An O atom (bonded to 1 In and 2 Zn; 3.53 Å from the defect) at an O vacancy holding one H (charge -1; as H on metal; the missing O was bonded to 1 In, 1 Ga and 1 Zn; nearest metals In at 1.7 Å, Zn at 1.8 Å, Ga at 2.3 Å, In at 3.7 Å and In at 4.2 Å) in low-density amorphous InGaZnO4 (4.75 g/cm³) was studied in r2SCAN (remark: such values missed their lab check; a learned potential made the glass; metals trap two of the electrons, and in HSE06 such forms are almost never as stable as charge +1; the sign means little, as η is near 1), where its quadrupole coupling C_Q of ¹⁷O equals 5.13 MHz and its field-gradient asymmetry η equals 0.98.